Simulation summary

1. Ag: PET-MAD-S 1.6 (machine-learned potential) structural energy difference relative to the P63/mmc form -3.00 meV per atom
2. Ga1 S1 (space group R-3m, rhombohedral): GGA-PBE (remark: doubtful: it includes the strain energy of another functional's geometry) structural energy difference relative to the P63/mmc form 0.63 meV per atom
3. delta′-NbN, initially NiAs-type: WC (remark: doubtful: it includes the strain energy of another functional's geometry) structural energy difference relative to the P63/mmc form 131.3 meV per atom
4. Fe1 S1 (space group F-43m, cubic): GGA-PBEsol (remark: doubtful: it includes the strain energy of another functional's geometry) structural energy difference relative to the P63/mmc form 154.8 meV per atom
5. B1 N1 (space group P63/mmc, hexagonal), initially NiAs-type: non-SCC DFTB+LJ (tight binding) (remark: doubtful: it includes the strain energy of another functional's geometry) structural energy difference relative to the P63/mmc form 3303 meV per atom
6. As1 Ni1 (space group F-43m, cubic): PET-OMat-S (machine-learned potential) structural energy difference relative to the P63/mmc form 336.7 meV per atom
7. B3 HfN: r²SCAN (remark: doubtful: it includes the strain energy of another functional's geometry) structural energy difference relative to the P63/mmc form 239.7 meV per atom
8. Na2 O1 (space group Pnma, orthorhombic): WC (remark: doubtful: it includes the strain energy of another functional's geometry) structural energy difference relative to the P63/mmc form -91.12 meV per atom
9. alpha-NaS: r²SCAN (remark: doubtful: it includes the strain energy of another functional's geometry) structural energy difference relative to the P63/mmc form 2.03 meV per atom
10. Ca1 Mn1 O3 (space group Pm-3m, cubic): PW91 (remark: not the ground state; doubtful: it includes the strain energy of another functional's geometry) structural energy difference relative to the P63/mmc form 0.68 meV per atom
11. low cristobalite (SiO2): rigid-ion Morse (force field) structural energy difference relative to the P63/mmc form -14.67 meV per atom
12. ε-InSe: r²SCAN+D4 structural energy difference relative to the P63/mmc form -0.04 meV per atom